DFT results

[r2SCAN+rVV10] polar o-ZrO2 with 6.25% of the cations replaced by Y and 1.56% of the O sites left vacant as compensation, lattice-matched to the polar phase's (111) plane under 0% biaxial strain, own minimum-energy orientation, cation disorder from a single Zr30Y2O63 SQS: mean Bader charge of Y = 2.24 e, mean Bader charge of Zr = 2.69 e, mean Bader charge of O = -1.35 e